Computed values

HSE06-D3(BJ)//r²SCAN+rVV10 with a ωB97M-V cluster correction gives the etch step (*O)3Si(OH) + HF(g) + NH3(g) → (*O)3SiF + H2O(g) + NH3(g) (HF replacing OH, with NH3 as the proton's relay) on low quartz SiO₂(101̄0) with 7.6 vicinal silanols per square nanometre (1.31 nm² cell) (remark: r2SCAN+rVV10 missed its lab check on barriers; a higher saddle may lie on the way; a proton is already shared or passed in the adsorbed state; the saddle covers only a later part of the step) an E_a (from the adsorbed state) of 1.22 eV and a largest forward energy span between any two states of the reaction profile, including desorption of 1.67 eV.

r²SCAN+rVV10 gives the reaction Ga(CH3)3(g) → Ga(CH3)2* + CH3* (dissociative adsorption) at the two atoms of one dimer (bare Ge and bare Ge) on chlorine-passivated (2×1) reconstruction of the germanium (001) surface, outside the reaction site (2.56 nm² cell) (remark: this method missed its lab check on barriers; no saddle was found) an activation energy from the start of the reaction path of 0.00 eV.